DFT results

NiAs-type SnCu (space group #194), +1% biaxial strain in the (0001) plane by r2SCAN meta-GGA -> lowest q = 0 optical phonon frequency ν_opt (minus sign if imaginary) 106.1 cm⁻¹
CaAl2O4 (space group P21/m) by r2SCAN meta-GGA -> lowest q = 0 optical phonon frequency ν_opt (minus sign if imaginary) 157.1 cm⁻¹
LaRu2SiAs (space group #107), +1% biaxial strain in the (001) plane, other dimensions held by DFT (PBEsol) -> lowest q = 0 optical phonon frequency ν_opt (minus sign if imaginary) 112.4 cm⁻¹
TlNbO3 (space group R3m) by HSE06 hybrid DFT -> lowest q = 0 optical phonon frequency ν_opt (minus sign if imaginary) 104.2 cm⁻¹
YSc2AlN4 (space group #166), at 3 GPa by DFT (PBEsol) -> lowest q = 0 optical phonon frequency ν_opt (minus sign if imaginary) 142.4 cm⁻¹
CO2 (space group Pa-3), at 4 GPa by r²SCAN+D3(BJ) -> lowest q = 0 optical phonon frequency ν_opt (minus sign if imaginary) 109.0 cm⁻¹
ZnIn2SiN4 (space group #121) by r²SCAN+D3(BJ) -> lowest q = 0 optical phonon frequency ν_opt (minus sign if imaginary) 146.4 cm⁻¹, ⟨ε∞⟩ 5.959, long-wavelength refractive index n∞ averaged over polarisation directions 2.441
Cs3RbTe2 (space group P-4m2), at 0.5 GPa by DFT-LDA -> lowest q = 0 optical phonon frequency ν_opt (minus sign if imaginary) 35.25 cm⁻¹, ⟨ε∞⟩ 3.842, long-wavelength refractive index n∞ averaged over polarisation directions 1.960, birefringence Δn (ne − no) 0.001